Simulation summary

r2SCAN+rVV10 predicts that TlSn2Te3 (space group Immm, no. 71) has a volume per atom of 32 Å³ per atom.
DFT-r2SCAN predicts that Ce2CoNi2 (space group C2/m, no. 12) has an average net Bader charge per Ce atom of 1.01 e, an average net Bader charge per Co atom of -0.67 e and an average net Bader charge per Ni atom of -0.68 e.